Relaxed structures from a DFT study of the reaction SiH2I2* → SiHI2* + H* on Si-terminated CoSi2(111) precovered with 3.6 CO per nm²

They can include metastable forms and reference structures, such as a clean host or a free molecule. Learned potentials proposed many of the starting structures, and made any amorphous part.

A slab (C4Co36O4Si72), relaxed in rev-vdW-DF2 with the first 54 atoms held:
116
Lattice="11.3475 0 0 -5.6737 9.8272 0 0 0 30" pbc="T T F"
Si 0 2.184 6
Si 3.783 2.184 6
Si 7.565 2.184 6
Si -1.891 5.46 6
Si 1.891 5.46 6
Si 5.674 5.46 6
Si -3.782 8.735 6
Si 0 8.735 6
Si 3.783 8.735 6
Co 1.891 1.092 6.772
Co 5.674 1.092 6.772
Co 9.456 1.092 6.772
Co 0 4.368 6.772
Co 3.783 4.368 6.772
Co 7.565 4.368 6.772
Co -1.891 7.643 6.772
Co 1.891 7.643 6.772
Co 5.674 7.643 6.772
Si 0 0 7.544
Si 3.783 0 7.544
Si 7.565 0 7.544
Si -1.891 3.276 7.544
Si 1.891 3.276 7.544
Si 5.674 3.276 7.544
Si -3.783 6.552 7.544
Si 0 6.552 7.544
Si 3.783 6.552 7.544
Si 1.891 1.092 9.088
Si 5.674 1.092 9.088
Si 9.456 1.092 9.088
Si 0 4.368 9.088
Si 3.783 4.368 9.088
Si 7.565 4.368 9.088
Si -1.891 7.643 9.088
Si 1.891 7.643 9.088
Si 5.674 7.643 9.088
Co 0 0 9.861
Co 3.783 0 9.861
Co 7.565 0 9.861
Co -1.891 3.276 9.861
Co 1.891 3.276 9.861
Co 5.674 3.276 9.861
Co -3.783 6.552 9.861
Co 0 6.552 9.861
Co 3.783 6.552 9.861
Si 0 2.184 10.633
Si 3.783 2.184 10.633
Si 7.565 2.184 10.633
Si -1.891 5.46 10.633
Si 1.891 5.46 10.633
Si 5.674 5.46 10.633
Si -3.782 8.735 10.633
Si 0 8.735 10.633
Si 3.783 8.735 10.633
Si 9.448 3.281 12.145
Si 7.558 0.021 12.161
Si 11.315 0.016 12.178
Si 1.861 3.296 12.178
Si 5.674 3.276 12.167
Si -0.022 6.547 12.161
Si -3.783 6.551 12.167
Si 3.767 6.56 12.188
Si -1.888 9.825 12.172
Co 3.77 2.192 12.909
Co 5.68 5.456 12.95
Co -3.796 8.742 12.909
Co 0.01 8.73 12.949
Co -0.033 2.203 13
Co 7.572 2.201 12.993
Co -1.903 5.445 12.993
Co 1.858 5.479 13.005
Co 3.749 8.754 13.005
Si 1.883 1.097 13.678
Si 5.656 1.098 13.678
Si 9.438 1.104 13.746
Si -0.02 4.377 13.746
Si 3.774 4.372 13.693
Si 7.552 4.375 13.715
Si 5.665 7.649 13.693
Si -1.906 7.656 13.678
Si 1.872 7.655 13.755
Si 3.759 2.171 15.172
Si 5.701 5.444 15.233
Si -3.783 8.761 15.172
Si -0.027 8.751 15.221
Si 0.004 2.181 15.28
Si 7.519 2.215 15.261
Si -1.941 5.484 15.261
Si 1.859 5.474 15.299
Si 3.754 8.756 15.299
Co 1.874 1.102 16.007
Co 5.651 1.102 16.004
Co 3.768 4.379 16.006
Co -1.911 7.658 16.004
Co 5.657 7.651 16.006
Co 9.435 1.101 16.379
Co -0.019 4.381 16.379
Co 7.549 4.377 16.363
Co 1.876 7.652 16.373
Si 7.446 0.056 16.647
Si 9.437 3.287 16.562
Si 3.868 6.502 16.649
Si -0.108 6.627 16.647
Si 3.753 0.017 16.658
Si 1.989 3.222 16.674
Si 5.547 3.23 16.669
Si -3.806 6.684 16.669
Si -5.578 9.77 16.674
C 9.477 1.061 18.125
C 0.037 4.365 18.125
C 7.507 4.401 18.109
C 1.954 7.607 18.118
O 9.492 1.054 19.287
O 0.051 4.356 19.287
O 7.504 4.402 19.27
O 1.988 7.587 19.279
